Calculated properties

clean m-HfO2(001), surface Hf atom (bonded to 6 O, and to O of the adsorbate; 1.1 Å below the adsorbate-free surface's top heavy atom) beside intact adsorbed MeOH, adsorbed at an areal density of 0.95/nm² by HSE06 ΔSCF on r²SCAN+rVV10 geometries (remark: its lab check passed, but had no case like this; the surface is metastable, as it has a lower form; at best metastable, as a reacted form is lower; less sure for a transition metal in a compound) → core-level Hf 4f7/2 binding-energy shift (relative to the substrate's own line) 0.13 eV